Calculated properties

formula	symmetry	case	functional	remark	result	lab value
(101)-oriented NaAlH$_4$ surface	I4$_1$/a	4.5 Å thick	DFT-HSE06	-	surface energy 0.1 J/m2	-
(100)-oriented YAgS$_2$ surface	C2/m	13.0 Å thick	DFT-r2SCAN	-	ionization energy 5.2 eV	-
Y$_3$Rh$_2$PdIn$_3$	P$\bar{6}$2m	-	PET-MAD-S 1.6 (machine-learned potential)	-	elastic constant C44 51.91 GPa; Poisson's ratio (Hill average) 0.352; longitudinal speed of sound in a polycrystal 4.101 km/s; transverse speed of sound in a polycrystal 1.962 km/s; elastic Debye temperature 237.3 K	-
(11$\bar{2}$0)-oriented V$_3$Mo$_2$ surface	R$\bar{3}$m	6.3 Å thick	DFT-PBEsol	-	density of states within about 0.2 eV of the Fermi level 1.287 states/eV per atom	-
(100)-oriented SrB$_2$C$_2$ surface	I4/mcm	10.8 Å thick	DFT-r2SCAN	-	electron affinity 3.1 eV	-
ordered LiBa$_{0.5}$Sr$_{0.5}$Sb	P$\bar{3}$m1	$\mathrm{Sr_{Li}}^{0}$ center, 24-atom host supercell, chemical potentials taken from the elemental phases	DFT-r2SCAN	-	defect formation energy 1.4 eV	-
ordered Hf$_{0.5}$Zr$_{0.5}$S$_2$	-	$\mathrm{V_{Zr}}^{0}$ center in a sheet, 24-atom host supercell, chemical potentials taken from the elemental phases	DFT-HSE06	doubtful: it includes the strain energy of another functional's geometry	defect formation energy 7.9 eV	-
Mg$_4$Ag$_5$Bi	P4/mmm	$\mathrm{Mn_{Bi}}$ center, 1 out of 4	DFT-r2SCAN	-	lattice constant a 3.354 Å; lattice constant c 16.83 Å; mean distance from the doped site to its 14 nearest neighbours 3.184 Å; change in volume per atom -2.045 %	-
anatase TiO2	I41/amd	-	DFT-HSE06	-	calculated band gap 3.6 eV	band gap 3.2 eV (anatase, bulk value)
Ir$_3$Co$_4$Pt	P4mm	-	DFT-PBEsol	without LO-TO splitting	top optical phonon 275 cm-1	-
Cu$_3$As$_2$O$_8$	P$\bar{1}$	$\mathrm{Si_{As}}$ center, 1 out of 4	DFT-PBEsol	not the ground state; doubtful: the moment doesn't fit the electron count, so bands are partly filled on this k-mesh	density of states within about 0.4 eV of the Fermi level 0.267 states/eV per atom; spin polarisation near the Fermi level 6.93 %; net spin moment of the cell 0.592 μB; largest spin moment on one atom 0.528 μB	-
Pd$_8$Zn$_2$P	P4/mmm	$\mathrm{Pd_{Zn}}^{0}$ center, simulation box of 44 atoms	DFT-r2SCAN	-	density of states within about 0.4 eV of the Fermi level 0.626 states/eV per atom	-
(100)-oriented TiTa surface	Cmmm	9.3 Å thick	SevenNet-0 (machine-learned potential)	-	surface energy 2.0 J/m2	-
Tl$_6$Cd$_2$BiSb	Pm	-	DFT (LDA)	doubtful: it includes the strain energy of another functional's geometry	energy of mixing from Tl3CdBi and Tl3CdSb in the P21/m structure 1.775 meV/atom	-
TlSnGaF$_6$	P3	$\mathrm{Ag_{Sn}}$ center, 1 out of 6	DFT-r2SCAN	-	lattice constant a 5.675 Å; lattice constant c 5.377 Å; mean distance from the doped site to its 3 nearest neighbours 2.442 Å; change in volume per atom 1.378 %	-
Pd2Ag7	P-31m	-	DFT-r2SCAN	-	lattice constant a 4.982 Å; lattice constant c 6.965 Å	-
(10$\bar{1}$0)-oriented Hf$_2$Mn$_3$Ge surface	P6$_3$/mmc	8.5 Å thick	DFT-r2SCAN	-	density of states within about 0.2 eV of the Fermi level 0.810 states/eV per atom; spin polarisation near the Fermi level -35.75 %; largest spin moment on one atom 4.166 μB	-
Bi$_2$S$_2$Se	-	$\mathrm{Bi_{S}}^{0}$ center in a sheet, 35-atom host supercell, chemical potentials taken from the elemental phases	DFT-HSE06	doubtful: it includes the strain energy of another functional's geometry	defect formation energy 1.7 eV	-
ordered MoAs$_{0.75}$P$_{0.25}$	Pm	$\mathrm{Si_{As}}$ center (site 1 of 3), 1 out of 12	BEEF-vdW	doubtful: it includes the strain energy of another functional's geometry	substitution energy -0.2 eV	-
MnIrPtGa	I$\bar{4}$m2	$\mathrm{V_{Ga}}^{0}$ center, simulation box of 32 atoms	DFT-r2SCAN	-	mean outward shift of the defect site's first shell of neighbours -0.040 Å; largest shift of a host atom 0.141 Å	-
SrCu$_2$O$_3$	Pmmn	$\mathrm{As_{O}}$ center (6-fold site), 1 out of 24	SOGGA	-	density of states within about 0.4 eV of the Fermi level 0.307 states/eV per atom	-
L12 AuCu3	Pm-3m	Sc substituting for Au, 1 in 8	DFT-HSE06	doubtful	substitution energy -0.2 eV	-
In$_5$N$_2$AsSb$_2$	Cm	-	DFT-PBEsol	-	energy of formation 0.1 eV/atom	-
Sc2Co2Zn	Immm	(100) surface, 7.9 Å film	DFT-PBEsol	-	work function 4.0 eV	-